DFT results

Q: What does HSE06 give for tetragonal La$_{2}$Rh$_{4}$Si$_{4}$ON (P4/mmm, #123)?
A: The density of states within about 0.4 eV of the Fermi level is 0.263 states/eV per atom.